Simulation summary

r2SCAN meta-GGA predicts that a vacancy–Ge defect pair (Va_{N}–Ge_{Si}) in beta-trisilicon tetranitride (charge -1, on the N site with 3 Si at 1.73 to 1.74 Å, atom: N with 2 Si at 1.69 to 1.70 Å and 1 Ge at 1.89 Å, 1.9 Å from the defect) (remark: the vacancy's electrons may be shared out unevenly) has a Bader charge of N (ground state) of -2.13 e and a change in the Bader charge of N (from the perfect crystal) of 0.20 e.